Computed values

With r2SCAN, we obtain for EuIr2B2 (Fddd) a bulk modulus of 187 GPa.
Calculations on Mg2InO2(BO3) (Pm) with r2SCAN yield a bulk modulus of 149 GPa.
With r2SCAN, we obtain for LiTcPt2 (P-6m2) a bulk modulus of 161 GPa.
With r2SCAN, we obtain for W2Ni2BeSi (Cmcm) a bulk modulus of 281 GPa.